DFT results

We ran RPBE//rev-vdW-DF2 on the reaction SiH3Cl* → SiH2Cl* + H* on Si-terminated tetragonal WSi2(112) precovered with 4.8 CH3 per nm² (1.24 nm² cell) (remark: the surface itself rearranges; the layer rearranges into a higher form than its reference, and a lower one may exist) and found that its ETS − E(separately adsorbed products) is 1.30 eV and its transition-state level on the energy profile, with the gas-phase reactant as zero is 2.13 eV. We ran RPBE on r²SCAN geometries on Al on Rh's site in RhSi (space group Pnma) (rich limits set by the pure elements or spontaneous vacancies, ignoring other compounds) (remark: not checked against measurements) and found that its heat of solution of bulk aluminum at the Rh-rich limit is 1.60 eV and its heat of solution of bulk aluminum at the Si-rich limit is 0.02 eV. When a substitutional Ca impurity at the Ga site in GaN (gallium nitride) (charge 0, spin 1/2, about Cs symmetry, nucleus: Ga with 4 N at 1.94 to 1.96 Å, 3.4 Å from the atom with the most spin, mean of 2 alike) is calculated with DD-PBE0 on HSE06 geometries, the Voronoi spin population of the atom is -0.002 electrons. When a pair made of a substitutional Ga impurity at the Si site and a substitutional B impurity at the C site in 4H-silicon carbide (4H polytype, charge -1, spin 1/2, on the hexagonal site of Si and the quasi-cubic site of C, about Cs symmetry, nucleus: C with 3 Si at 1.85 Å and 1 Ga at 1.98 Å, 3.31 Å from the atom with the most spin) is calculated with HSE06, the ¹³C Fermi contact term a is 7.30 MHz, the b(¹³C) (where A∥ = a + 2b) is 3.93 MHz, the Voronoi spin population of the atom is 0.035 electrons, the s-orbital spin population in the atom's PAW sphere is 0.002 electrons and the atomic p spin population ρp (PAW sphere) is 0.019 electrons. When the gas-phase reaction Ru(C6H6) + C6H5OH → RuH(OC6H5)(C6H6) (second reactant: a molecular model of a phenolic hydroxyl; surface modeled: an oxidised carbon mask, or a resist) is calculated with ωB97X-D3(BJ) (remark: the new group bends back onto the metal, which a surface may not allow), the Mayer bond order of the broken H-O bond in the product is 0.00 and the MBO of the newly formed Ru–O bond in the product is 0.55. We ran rev-vdW-DF2 on the Sn_6 cluster on a 1T-HfS2 monolayer (lowest-energy structure found, unreacted with the surface) (remark: the same calculation in r2SCAN+rVV10 missed its lab check; the program warned about an electronic state) and found that its per-atom atomisation energy of the adsorbed cluster into gas-phase atoms, leaving the clean slab is 2.78 eV. We ran optB86b-vdW on a Janus MoSSe homobilayer with atomic sequence S-Mo-Se-Se-Mo-S and stacking sequence AbA BcB from bottom to top (under 8 GPa of vertical compressive stress, atomic planes lettered upward, capitals mark anions) (remark: not checked against measurements) and found that its electrostatic potential of the top vacuum region relative to the bottom one is -104.8 mV, its interlayer shear mode of rigid layers is 37.0 cm^-1, its rigid-layer compressional mode frequency is 63.7 cm^-1, its ΔEVB at K (two highest valence bands) is 138 meV and its avg. ESP at upper-layer atoms minus avg. ESP at lower-layer atoms is -97.0 mV. When the decomposition of SiH4* to SiH3* + H* over silicon-terminated Mo3Si(110) with preadsorbed fluorine (17.7 atoms/nm²) (periodic surface cell of 1.35 square nanometres) is calculated with rev-vdW-DF2 (remark: not checked against measurements; the surface itself rearranges; it may split as it lands; the layer rearranges into a higher form than its reference, and a lower one may exist), the ΔE_rxn (species adsorbed separately) is 1.70 eV. We ran BEEF-vdW on rev-vdW-DF2 geometries on an ordered monolayer of the sulfonic acid C6H6O3S (R-SO3H → RSO3* + H*, R = phenyl, H* on a surface anion) on bare rutile TiO2(110) (2.61 molecules per nm², 1 per cell) (remark: this kind of calculation missed its lab check; sensitive to the slab's thickness; such changes were mostly too negative) and found that its coating-induced vacuum level shift without band bending is -1.10 eV. We ran rev-vdW-DF2 on CCF(ads) on Ir(100) (remark: this method missed its lab check) and found that its formation energy (gas-phase references: CH4, HF, H2) is 2.60 eV. When a pair made of a substitutional Ti impurity at the Hf site and a substitutional P impurity at the Si site in hafnon (hafnium silicate) (charge state -1, Cs symmetry) is calculated with PBEsol at r²SCAN's lattice, the average P–O bond length over 4 bonds to the defect P is 1.547 Å. When the reaction Si-C + HBr → Si-Br + H-C of one molecule with one Si-C bond in a-SiOCN containing 11 at.% H (Si40O40N18C10H14 cell) (3-bond average, typical sites) is calculated with PBE0-D3(BJ) on r²SCAN+rVV10 geometries (remark: the same calculation in r2SCAN+rVV10 missed its lab check on reaction energies; the glass is a bond-switching model; many such bonds gave no path), the ΔEr with respect to the isolated gas molecule and the empty glass host (exothermic if < 0) is 0.45 eV. When the band of the O-H stretch of OH bonded to Hf (the highest in wavenumber of 3 such; one mode per cell) at the reacting site before the step Hf-O-H* + SiH(NMe2)3 → Hf-O-SiH(NMe2)2* + HNMe2 (earlier: HfCl4 binds at O-H and loses Cl as HCl, then H2O replaces the grafted group's Cl with OH, releasing HCl (three times)) on α-cristobalite SiO2(101) with 4.9 single silanols per nm² (1.6 nm² cell) is calculated with GGA-PBEsol (remark: such values missed their lab check in r2SCAN+rVV10), the harmonic vibrational frequency is 3828 cm^-1. We ran r²SCAN-D4//ωB97X-D3(BJ) on the gas-phase ion-pair formation e⁻ + VH(NHMe)3 → V(NHMe)3⁺ + H⁻ + e⁻ (remark: not checked against measurements) and found that its reaction threshold energy from thermochemistry at 0 K is 7.74 eV. When a pair made of a substitutional Ge impurity at the Y site and a substitutional Ge impurity at the Y site in C-type yttrium oxide (charge -1, spin 1/2, on the Y site with 6 O at a mean 2.28 Å and the Y site with 6 O at a mean 2.28 Å, about C1 symmetry, nucleus: Y with 6 O at 2.22 to 2.32 Å, 3.83 Å from the atom with the most spin) is calculated with HSE06 (remark: this charge is never the stable one), the Voronoi spin population of the atom is 0.007 electrons, the s-orbital spin population in the atom's PAW sphere is 0.002 electrons, the atomic p spin population ρp (PAW sphere) is 0.007 electrons, the atomic d spin population ρd (PAW sphere) is 0.007 electrons and the atomic f spin population ρf (PAW sphere) is 0.001 electrons. When one N atom on free-standing graphene with a divacancy whose 4 rim atoms each carry one H (TS geometry for crossing the membrane) is calculated with HSE06-D3(BJ) on r²SCAN+rVV10 geometries, the total magnetization is 1 μ_B. We ran HSE06 on r²SCAN geometries on an H atom (neighbours Ga at 1.62 Å (which has 3 O), Zn at 1.97 Å (3 O); nearest O at 2.76 and 2.85 Å) at an O vacancy holding one H (charge 0; as H on metal; the missing O was bonded to 1 Ga and 3 Zn; nearest metals Ga at 2.0 Å, Zn at 2.0 Å, Zn at 2.3 Å, Zn at 2.4 Å and Ga at 3.6 Å) in amorphous ternary oxide containing gallium and zinc in a mole ratio of 1 to 2 (remark: a learned potential made the glass; this form is never the stable one in HSE06) and found that its s-orbital spin population in the atom's PAW sphere is 0.008 electrons. When Ru3 on F-terminated α-Al2O3(0001) (bridging F density 15.3 nm⁻²) (most stable structure that is 3D or stands on the surface) is calculated with r²SCAN+rVV10 (remark: a lower structure may have been missed), the shortest Ru-Ru internuclear distance in the cluster is 2.30 Å, the nearest-neighbour distance to surface F is 2.61 Å, the sum of the Bader charges of the cluster atoms is 0.05 e, the cluster-projected net spin moment, Hirshfeld scheme is 7.9 μ_B and the E_adh, frozen free-cluster reference (positive = bound) is 0.50 eV. When NH2* on Cl-precovered Mo(321), 7.2 Cl nm⁻² (periodic surface cell of 1.11 square nanometres) is calculated with RPBE//rev-vdW-DF2 (remark: the same calculation in rev-vdW-DF2 missed its lab check on clean surfaces), the formation energy with NH3(g) and H2(g) as reference states is -0.67 eV and the change in E_ads with respect to the pristine surface (positive = less strongly bound) is 0.64 eV. When the reaction Cu(Cp)* + H* → Cu* + CpH* on Al/Cu-terminated η2-CuAl(001) (axes b < c < a) is calculated with harmonic transition-state theory on rev-vdW-DF2 (remark: this method missed its lab check on barriers; the saddle is only one stage's, and another may be higher; DFT didn't follow the whole path), the lg(kf/s⁻¹) at 200 °C, site-normalised, unit coverages is -1.6, the lg(kf/s⁻¹) at 300 °C, site-normalised, unit coverages is 0.6, the lg(kf/s⁻¹) at 400 °C, site-normalised, unit coverages is 2.1 and the log10 of the reverse rate constant in s⁻¹ at 300 °C, per site at unit coverages is 2.1. When the Ru_Ni–O_Ni pair (with O off-center) in cubic NiAl (nickel monoaluminide) (space group Pm-3m) (CsCl-type structure, 108-site supercell) is calculated with PBEsol on rescaled r²SCAN geometries (remark: not checked against measurements; may include binding to the vacancy beside O), the maximum binding energy among the configurations examined (attraction positive) is 0.114 eV. We ran rev-vdW-DF2 on a bilayer of ZrSSe (S-Zr-Se from the bottom) on ZrSSe (Se-Zr-S from the bottom) in AcB CbA stacking (sites lettered from the bottom, anions in capitals) (remark: not checked against measurements) and found that its VBM relative to the vacuum level above is -5.991 eV and its E_CBM − E_vac (top side) is -5.539 eV. We ran rev-vdW-DF2 on AlH(dmap) adsorbed on Al-terminated Ni2Al3(10-11) (dmap: 1-dimethylamino-2-propoxide) and found that its net QTAIM charge on the adsorbate is -0.77 e, its ΔWF on adsorption, 1.21 nm² per adsorbate is -1.52 eV and its highest harmonic vibrational frequency of the adsorbate is 3033 cm^-1. When an O atom (bonded to 4 In; 3.08 Å from the defect) at an O vacancy holding one H (charge +1; as H on metal; the missing O was bonded to 4 In; nearest metals In at 1.9 Å, In at 2.2 Å, In at 2.2 Å, In at 2.7 Å and In at 3.4 Å) in amorphous In2O3 (a-In2O3) is calculated with LAK on r²SCAN geometries (remark: such values missed their lab check; a learned potential made the glass), the ¹⁷O quadrupolar coupling constant C_Q is 2.60 MHz.